compound; case; method; electron work function [eV]
(110) B2 RhAl surface; film 10.6 angstroms in thickness; PBE; 4.84